{"formula": "amorphous HfO2 surface with an OH density of 6.7 nm⁻²", "case": "reaction O-[C4H12NSi]* + MoCl5 → O-MoCl4* + [C4H12NSi]Cl at a full inhibitor layer of bis(dimethylamino)dimethylsilane (bound by SiMe2(NMe2)2 + H* → SiC4H12N* + C2H7N; 1.7 per nm²), less one molecule per cell,, 1.19 nm² surface unit cell", "xc": "optB88-vdW//r2SCAN+rVV10", "remark": "not checked against measurements; one patch of a glass that a learned potential made", "apparent barrier (transition state vs. separated reactants) [eV]": -0.21, "reaction energy from the separated reactants to the adsorbed products [eV]": -0.94, "reaction energy including product desorption, relative to the separated reactants [eV]": -0.63}
{"formula": "W(110) (clean surface)", "case": "reaction MoO2Cl2 → MoO2Cl* + Cl* at a full inhibitor layer of aniline (bound by aniline → C6H6N* + ½ H2; 2.7 per nm²), less one molecule per cell,, 1.48 nm² surface unit cell", "xc": "optB88-vdW//r2SCAN+rVV10", "remark": "not checked against measurements", "apparent barrier (transition state vs. separated reactants) [eV]": -4.79, "activation barrier from the adsorbed state [eV]": 0.42, "reaction energy from the separated reactants to the adsorbed products [eV]": -4.88}